Q: What does DD-RSH-CAM give for Pt substituting for Zn in zinc-blende ZnS?
A: The shortest Pt–S bond length, q = +2 is 2.28 Å, the off-center distance of the Pt dopant, charge state +2 is 0.31 Å, the shortest Pt–S bond length, q = +1 is 2.35 Å, the off-center distance of the Pt dopant, charge state +1 is 0.04 Å, the shortest Pt–S bond length, q = 0 is 2.34 Å and the off-center distance of the Pt dopant, charge state 0 is 0.31 Å.

Task: estimate the DD-RSH-CAM result for Pt in an interstitial position in zinc-blende CdS (space group F-43m).
Answer: shortest Pt–S bond length, q = +2 2.45 Å, shortest Pt–S bond length, q = +1 2.22 Å and shortest Pt–S bond length, q = 0 2.28 Å